YCa2SbO6 (#14) by DFT (r2SCAN) => lattice thermal conductivity along the most conductive direction at room temperature (r2SCAN) 4.50 W/(m·K)